First-principles data

With ωB97M-V/SMD//B3LYP-D4, we obtain for aqueous-phase scission of the germanium–oxygen bond in Ge(OGeH3)2(OH)-OGeH3 (a molecular model for GeO2) by the HF2⁻ ion (associative pathway, 3 additional explicit waters, etchant concentration 1 mol/L) (remark: this method missed its lab check) a G_rel of the reactant complex (RC) at 25 °C, with the infinitely separated reactants set to zero of 15.5 kJ/mol, a Gibbs free energy of the first transition state (Ge-F bond formation) relative to the separated reactants at 25 °C of 35.8 kJ/mol, a relative free energy ΔG of the adduct IM1 at 25 °C (separated reactants taken as zero) of 14.2 kJ/mol, a Gibbs free energy of the second intermediate (adduct) relative to the separated reactants at 25 °C of 14.0 kJ/mol and a ΔG of the product complex vs. separated reactants (25 °C) of -6.0 kJ/mol.
With r²SCAN, we obtain for an O atom (bonded to 3 In and 1 Ga; 3.17 Å from the defect) at an O vacancy (charge 0; the missing O was bonded to 2 In and 1 Ga; nearest metals Ga at 1.6 Å, In at 1.8 Å, In at 2.5 Å, In at 3.3 Å and In at 3.5 Å) in amorphous In-Ga-Zn-O (In:Ga:Zn = 4:1:1) (remark: not checked against measurements; a learned potential made the glass; with the core hole its sign may differ) an initial-state O 1s core-level binding energy shift relative to the O average in the defect-free film of 0.51 eV and an initial-state O 1s core-level shift (CLS) from the same atom's binding energy in the pristine structure of 0.26 eV.
With r2SCAN ΔSCF, we obtain for a Zn atom (neighbours O at 1.92, 1.95, 1.97 and 2.13 Å; nearest metal Zn at 2.69 Å; 2.83 Å from the defect) at interstitial H (charge +1; as a hydroxyl; nearest metals In at 2.7 Å, In at 2.8 Å, Zn at 2.8 Å, In at 2.9 Å and In at 3.1 Å) in amorphous ternary oxide containing indium and zinc in a mole ratio of 2 to 1 (remark: not checked against measurements; a learned potential made the glass; without the cell's charged background, about 0.2 eV higher per unit of positive charge) a Zn 2p core-level shift (CLS) from the mean Zn binding energy in the pristine film of 0.43 eV.
Calculations on gaseous GeMe2Cl2 (name: dichlorodimethylgermane) with binary-encounter-Bethe (BEB) theory on G0W0 levels//ωB97X-D3(BJ) (remark: not checked against measurements) yield a Maxwell-averaged electron ionisation rate coefficient ⟨σv⟩ at Te = 2 eV of 2.9e-16 m³/s, a Maxwell-averaged electron ionisation rate coefficient ⟨σv⟩ at Te = 3 eV of 2.8e-15 m³/s, a Maxwell-averaged electron ionisation rate coefficient ⟨σv⟩ at Te = 5 eV of 2.1e-14 m³/s and a Maxwell-averaged electron ionisation rate coefficient ⟨σv⟩ at Te = 10 eV of 1.1e-13 m³/s.
Calculations on the reaction Mg-O + NH3 → Mg-NH2 + H-O of one molecule with one Mg-O bond in vitreous CaMgSi2O6 (bond length 1.99 Å (representative site), attacked Mg bonded to 5 O, leaving O bonded to 1 Si, 1 Mg and 1 Ca, angles to the bond 101° and 114°) with PBE0-D3(BJ) on r2SCAN+rVV10 geometries (remark: a learned potential made the glass; the product is barely a minimum) yield a calculated E_LUMO − E_HOMO at Γ for the TS cell of 6.12 eV and a calculated Γ-point band gap of the product supercell of 5.96 eV.
With HSE06 on r2SCAN geometries, we obtain for an O atom (of a hydroxyl; neighbours Ga at 2.08 Å (which has 5 O), Ga at 2.13 Å (5 O), In at 2.20 Å (6 O); H at 1.000 Å; 1.0 Å from the defect) at interstitial H (charge +1; as a hydroxyl; nearest metals In at 2.5 Å, In at 2.5 Å, In at 2.7 Å, Ga at 2.7 Å and Ga at 2.7 Å) in amorphous ternary oxide containing indium and gallium in a mole ratio of 1 to 2 (remark: such values missed their lab check; a learned potential made the glass) a ¹⁷O quadrupole coupling constant (C_Q) of -4.84 MHz and an electric field gradient asymmetry parameter of 0.54.
Calculations on a free-standing (001) slab of polar orthorhombic (Pca21) ZrO2 with 6 cation layers (c as the polar axis, (1×2) cell, adsorbates: 2 OH⁻ (positive face) and 2 H⁺ (negative face), defects per 53 Å² cell: 2 Gd_Zr and 1 V_O, dopant site: outermost cation layer at the negative polar face) with r2SCAN on r2SCAN+rVV10 geometries (remark: not checked against measurements; includes a lasting rearrangement of the host; sensitive to the arrangement of H) yield a vacuum-level offset of the doped film minus that of the undoped film (positively polarized surface relative to negatively polarized surface) of -0.82 eV.
With r2SCAN+rVV10, we obtain for the reaction Si-O + CH3OH → Si-OCH3 + H-O of one molecule with one Si-O bond in vitreous Si2N2O (for one representative 1.64 Å Si–O bond, attacked Si coordinated by 1 O and 3 N, leaving O by 2 Si, Si–O–Si angle 114°) (remark: not checked against measurements; a learned potential made the glass; other bonds change too) a reactant complex energy with respect to the isolated molecule and the empty glass of 1.48 eV.
With DD-PBE0 on HSE06 geometries, we obtain for the Sc_Hf–Y_Zr center in hafnium zirconate (Pc, #7) (polar orthorhombic phase, Hf and Zr in alternate (001) planes, charge -1, spin 1/2, about C1 symmetry, nucleus: O with 1 Hf at 2.04 Å, 1 Sc at 2.16 Å and 1 Zr at 2.16 Å, 2.73 Å from the atom with the most spin) (remark: this charge is never the stable one; the sign means little, as η is near 1) an oxygen-17 quadrupole coupling constant (QCC) of 0.77 MHz.
Calculations on the ligand-exchange equilibrium [WO(OH)3(H2O)2] + C2H4O2 ⇌ [WO(C2H3O2)(OH)2(H2O)2] + H2O in water (ligand, in any protonation state: acetate) with ωB97M-V/C-PCM//B3LYP-D4 with no outer waters (remark: not checked against measurements, and ωB97M-V/SMD's mean absolute error on binding constants is 9.3 log units) yield a log K at 25 °C of 3.1.
Calculations on (CH3)3CNH2* → CH3C(CH2)(CH3)NH2* + H* on EtCp-precovered Ir(111) (1.9 EtCp/nm²) (slab area 1.61 × 10⁻¹⁴ cm² per cell) with harmonic transition-state theory on r2SCAN+rVV10//rev-vdW-DF2 (remark: the same calculation in rev-vdW-DF2 missed its lab check on clean surfaces' barriers; may be too fast, as any rise to the separated fragments isn't counted) yield a lg(k_fwd/s⁻¹) at 200 °C of 4.5, a lg(k_fwd/s⁻¹) at 300 °C of 5.9 and a lg(k_fwd/s⁻¹) at 400 °C of 6.9.
Calculations on the As_Ga–B_Ga center in gallium monoarsenide (charge +1, spin 1/2, about Cs symmetry, nucleus: Ga with 4 As at 2.45 to 2.46 Å, 10.52 Å from the atom with the most spin) with HSE (remark: the isotropic part lacks core polarization) yield a Fermi contact term for ⁶⁹Ga of 47.0 MHz and a dipolar hyperfine coupling T(⁶⁹Ga) (A∥ = A_iso + 2T) of 2.00 MHz.
With r2SCAN on HSE06 geometries, we obtain for Zn on Sn's site in rutile SnO2 (P42/mnm) (charge +1, spin 3/2, about Cs symmetry, nucleus: Sn with 6 O at 2.02 to 2.18 Å, 3.7 Å from the atom with the most spin, mean of 2 alike) (remark: a lower, rearranged state exists) a spin density integrated over the atom's Voronoi cell of -0.007 electrons.
Calculations on the band of the bend of OH bonded to two Al (the 2nd highest in wavenumber of 4 such; one mode per cell) at the reacting site after the step O-SiMe3* + AlMe3 → O-AlMe2* + SiMe4 (earlier: SiMe3(NMe2) binds at O-H and loses NMe2 as HNMe2) on surface-hydroxylated α-Al2O3(0001) with bridge-bonded OH at an areal density of 15.3 nm⁻² (computational cell 1.4 nm² in area) with rev-vdW-DF2 (remark: such values missed their lab check in r2SCAN+rVV10; the product may have lower forms) yield a wave number (harmonic) of 858 cm^-1.
Calculations on the point defect Cr_i in aluminium nitride (charge state +3, 3 unpaired electrons, free-carrier scattering neglected, defect concentration 1 × 10²⁰ cm⁻³) with HSE06 (partly with r2SCAN force constants) + T-matrix and Boltzmann transport (remark: the same calculation in r2SCAN missed its lab check on dopants that give free carriers; the defect's scattering is probably a little low; leaves out scattering by the defect's spin or reorientation) yield an in-plane (⊥ c) lattice thermal conductivity at 300 K of 148 W/m·K and a c-axis lattice thermal conductivity κL at 300 K of 126 W/m·K.
Calculations on an O atom (bonded to 2 In and 2 Zn; 3.85 Å from the defect) at an O vacancy (charge +2; the missing O was bonded to 4 Zn; nearest metals Zn at 1.8 Å, Zn at 1.9 Å, Zn at 2.0 Å, Zn at 2.1 Å and Zn at 3.0 Å) in amorphous In-Zn oxide (In:Zn = 1:3) with r²SCAN (remark: not checked against measurements; a learned potential made the glass; without the cell's charged background, about 0.2 eV higher per unit of positive charge; with the core hole its sign may differ) yield an initial-state O 1s core-level binding energy shift relative to the O average in the defect-free film of -0.11 eV and an initial-state O 1s core-level shift (CLS) from the same atom's binding energy in the pristine structure of -0.15 eV.
With r2SCAN+rVV10, we obtain for the reaction O-H* + Si2Cl6 → O-Si(SiCl3)Cl2* + HCl (first ligand exchange; SiCl3 = trichlorosilyl) on hydroxylated m-ZrO2(-111) with 4.5 bridging OH per nm² (simulation box cross-sectional area: 1.33 nm2) an outward dipole moment change Δμ per cell after the reaction step, relative to the surface before it, excluding any gas-phase product of -0.60 e Å.
With HSE06 on r2SCAN geometries, we obtain for a Ga atom (with a share of the trapped electrons; neighbours O at 1.96, 2.04, 2.07 and 2.17 Å; nearest metal Ga at 2.87 Å; 1.81 Å from the defect) at an O vacancy holding one H (charge -1; as H on metal; the missing O was bonded to 1 In and 2 Ga; nearest metals In at 1.8 Å, Ga at 1.8 Å, Ga at 2.4 Å, Ga at 3.2 Å and Ga at 3.3 Å) in amorphous In-Ga-Zn-O (In:Ga:Zn = 1:4:1) (remark: such values missed their lab check; a learned potential made the glass; metals trap two of the electrons, and in HSE06 such forms are almost never as stable as charge +1) a ⁷¹Ga NMR quadrupolar coupling parameter C_Q of -8.3 MHz and an electric field gradient asymmetry parameter of 0.56.
With HSE06 on r2SCAN geometries, we obtain for an In atom (bonded to 6 O at 2.05 to 2.44 Å) in amorphous In-Ga-Zn-O (In:Ga:Zn = 2:3:1) (defect-free, melt-quenched sample 3) (remark: such values missed their lab check, which had only other elements; a learned potential made the glass) a ¹¹⁵In quadrupole coupling C_Q (eQV_zz/h) of 326 MHz.
With PW6B95-D3(BJ)//ωB97X-D3(BJ), we obtain for the pre-reaction complex of the gas-phase protolysis RhF6 + H2O2 → Rh(OOH)F5 + HF (quartet state) (remark: not checked against measurements) a relative enthalpy ΔH at 298 K (isolated reactants taken as zero) of -223.7 kJ/mol.
Calculations on gaseous AlMe2(NC4H8) (name: dimethyl(pyrrolidino)aluminium) with binary-encounter-Bethe (BEB) theory on G0W0 levels//ωB97X-D3(BJ) (remark: not checked against measurements) yield an electron energy at the peak of the ionisation cross section of 70 eV.
With HSE06 on r2SCAN geometries, we obtain for the Si recoil in silicon(IV) oxide (low-quartz structure, supercell of 180 atoms at 0 K, struck atom bound to 4 O and launched with 35.7 eV along [0.27 -1 0.73 -0.64], 49° from the vector to a bonded atom, O at forward distance 3.3 Å and lateral offset 1.2 Å, one simulation) (remark: not checked against measurements) a stored energy of the relaxed damage of 5.74 eV.
Calculations on a 6-layer stack of WSe2 in AbA BcB AbA BcB CaC AbA stacking (sites lettered from the bottom, anions in capitals) with HSE06 on r2SCAN+rVV10 geometries (remark: not checked against measurements) yield a valence band maximum at the Γ point with respect to the top-surface vacuum level of -5.309 eV, a contribution of layer 1 from the bottom to the valence band maximum of 1 %, a contribution of layer 2 from the bottom to the valence band maximum of 5 %, a contribution of layer 3 from the bottom to the valence band maximum of 14 %, a contribution of layer 4 from the bottom to the valence band maximum of 30 % and a contribution of layer 5 from the bottom to the valence band maximum of 37 %.
With r²SCAN, we obtain for an O atom (neighbours Zn at 1.94 Å (which has 4 O), In at 2.14 Å (5 O), In at 2.18 Å (6 O), In at 2.32 Å (4 O); 3.45 Å from the defect) at an O vacancy holding one H (charge -1; as H on metal; the missing O was bonded to 2 In and 2 Zn; nearest metals Zn at 1.5 Å, In at 1.7 Å, Zn at 2.1 Å, In at 2.5 Å and In at 3.5 Å) in amorphous In-Ga-Zn-O (In:Ga:Zn = 2:1:3) (remark: such values missed their lab check; a learned potential made the glass; it may ionize in a larger cell; metals trap two of the electrons, and in HSE06 such forms are almost never as stable as charge +1; the sign means little, as η is near 1) a ¹⁷O quadrupole coupling constant (C_Q) of -1.47 MHz and an electric field gradient asymmetry parameter of 0.99.